Ga$_{6}$Co$_{5}$V [Immm, No. 71], biaxially strained by +3% in the (010) plane by PBEsol => electronic DOS in a window of about ±0.4 eV centered on the Fermi energy 0.687 states/eV per atom, spin polarisation of the electronic states near the Fermi level 6.88 %, maximum local spin moment 1.550 μB, average in-plane stress (σ$_{xx}$ + σ$_{yy}$)/2 (tensile > 0) 5.288 GPa
Ga$_{2}$Mn$_{2}$S$_{5}$ [P$\bar{3}$m1, No. 164], FM by LDA => electronic DOS in a window of about ±0.4 eV centered on the Fermi energy 0.317 states/eV per atom, spin polarisation of the electronic states near the Fermi level 4.07 %, maximum local spin moment 3.959 μB
manganese diboride (MnB$_{2}$) [P6/mmm, No. 191], +2.4% uniaxial strain parallel to [0001] by rVV10+SOC => electronic DOS in a window of about ±0.4 eV centered on the Fermi energy 0.285 states/eV per atom, maximum local spin moment 2.166 μB, largest single-atom μ$_{orb}$ (magnitude) 0.006 μB [experiment: unstrained MnB2 (P6/mmm): ordered moment 2.6 μB (for Mn, 77 K)]
ZrNb$_{2}$TaS$_{8}$ [P$\bar{6}$m2, No. 187] by MS1 => electronic DOS in a window of about ±0.4 eV centered on the Fermi energy 0.529 states/eV per atom
SnSi$_{5}$ [P$\bar{3}$m1, No. 164], cell parameters taken from GeSi$_{5}$ by PBEsol => electronic DOS in a window of about ±0.4 eV centered on the Fermi energy 0.188 states/eV per atom
NiCo$_{6}$Ti$_{5}$ [Immm, No. 71] by PBEsol => electronic DOS in a window of about ±0.4 eV centered on the Fermi energy 0.809 states/eV per atom
Al$_{2}$Ni$_{4}$IrRuC [P4/mmm, No. 123], +3.6% uniaxial strain parallel to [110] by PBEsol => electronic DOS in a window of about ±0.4 eV centered on the Fermi energy 0.618 states/eV per atom, strain energy per atom 7.671 meV/atom, longitudinal stress in uniaxial tension (+) or compression (−) 5.707 GPa
Nb₂VPt [P4₂/mmc, #131], treated as non-magnetic by OFR2 => electronic DOS in a window of about ±0.4 eV centered on the Fermi energy 1.167 states/eV per atom, ΔE with respect to the FM-initialized state 47.87 meV per V atom